Calculated properties

CoWP(001) slab (Pnma), 6.7 Å thin film / PET-OMat-S (machine-learned potential) / surface formation energy 2.36 J/m²
PbFCl-type BaFCl(100) slab, 4.4 Å thin film / rev-vdW-DF2 (remark: doubtful: it includes the strain energy of another functional's geometry) / surface formation energy 0.46 J/m²
TiWCP(11-20) slab (R3m), 7.8 Å thin film / GGA-PBE (remark: doubtful: it includes the strain energy of another functional's geometry) / surface formation energy 2.12 J/m²
RuRhCoAl3(010) slab (Amm2), 4.1 Å thin film / r²SCAN / surface formation energy 2.53 J/m²
Al3In(100) slab (I4/mmm), 8.4 Å thin film / GGA-PBE / surface formation energy 0.64 J/m²
delta′-Ti2N (I41/amd), (001) surface, 11.1 Å film / GGA-PBE / surface formation energy 1.88 J/m²
TaAs (I41md), (100) surface, 6.9 Å film / GGA-PBE / surface formation energy 2.16 J/m²
HfN (hafnium nitride) (P63mc), (11-20) face, 3.5 Å thin film / PET-OMat-S (machine-learned potential) / surface formation energy 0.69 J/m²
Mo (molybdenum) (Im-3m), (001) face, 9.5 Å thin film / MACE-MPA-0 (machine-learned potential) / surface formation energy 3.22 J/m² [experimental value: Mo (Im-3m): mean surface energy 1.96 J/m² (solid-vapor, at the melting point)]
BeGePAs(11-20) slab (R3m), 7.6 Å thin film / MACE-MPA-0 (machine-learned potential) / surface formation energy 0.62 J/m²
C11b niobium disilicide(001) slab (I4/mmm), 16.4 Å thin film / MACE-MPA-0 (machine-learned potential) / surface formation energy 1.92 J/m²
Li2LuBiS4 (C2/m), (010) surface, 7.7 Å film / PET-MAD-S 1.6 (machine-learned potential) / surface formation energy 0.66 J/m²
ilmenite cadmium metastannate(0001) slab, 9.9 Å thin film / DFT-LDA / surface formation energy 0.74 J/m²
zircon (ZrSiO4), (110) face, 4.6 Å thin film / GGA-PBEsol (remark: doubtful: it includes the strain energy of another functional's geometry) / surface formation energy 1.42 J/m²
ZrTiO4 (C2/m), (100) surface, 6.1 Å film / DFT-LDA (remark: doubtful: it includes the strain energy of another functional's geometry) / surface formation energy 0.68 J/m²
TaNbSb2(010) slab (Imm2), 7.5 Å thin film / GGA-PBE / surface formation energy 1.63 J/m²
InCl (Cmcm), (001) surface, 20.3 Å film / GGA-PBE / surface formation energy 0.10 J/m²
HfNbCN(11-20) slab (R3m), 6.4 Å thin film / GGA-PBE / surface formation energy 2.85 J/m²
Cu3Au-type PtNi3(111) slab, 6.2 Å thin film / GGA-PBEsol / surface formation energy 2.12 J/m²
PbCdTe2 (R-3m), (11-20) surface, 8.8 Å film / WC (remark: doubtful: it includes the strain energy of another functional's geometry) / surface formation energy 0.28 J/m²
TaWMo(100) slab (Fmm2), 7.9 Å thin film / GGA-PBE (remark: doubtful: it includes the strain energy of another functional's geometry) / surface formation energy 3.49 J/m²
L10 NiFe (P4/mmm), (101) surface, 6.2 Å film / revPBE (remark: doubtful: it includes the strain energy of another functional's geometry) / surface formation energy 1.96 J/m²
fct iron platinum(110) slab, 9.5 Å thin film / GGA-PBE (remark: doubtful: it includes the strain energy of another functional's geometry) / surface formation energy 2.17 J/m²
Pd2Au3Ag(010) slab (C2/m), 12.8 Å thin film / PET-OMAD-S (machine-learned potential) / surface formation energy 1.54 J/m²
Rb5Sr2Bi3(100) slab (I4/mmm), 11.7 Å thin film / PET-OMAD-S (machine-learned potential) / surface formation energy 0.26 J/m²
In2GaAlAs4(010) slab (Cm), 4.2 Å thin film / SevenNet-l3i5 (machine-learned potential) / surface formation energy 0.43 J/m²
B1 scandium monosulfide(110) slab, 10.9 Å thin film / PET-OMat-S (machine-learned potential) / surface formation energy 0.93 J/m²
marcasite-type iron diselenide(100) slab (Pnnm), 11.7 Å thin film / PW91 (remark: doubtful: it includes the strain energy of another functional's geometry) / surface formation energy 1.45 J/m²
IrCu5(100) slab (C2/m), 6.3 Å thin film / GGA-PBEsol / surface formation energy 1.81 J/m²
SnCdSeTe (R3m), (11-20) surface, 8.7 Å film / PET-MAD-S 1.6 (machine-learned potential) / surface formation energy 0.20 J/m²
Si3C(11-20) slab (P3m1), 8.4 Å thin film / r²SCAN / surface formation energy 0.70 J/m²
LaRhSi3 (I4mm), (100) surface, 6.4 Å film / r²SCAN / surface formation energy 1.22 J/m²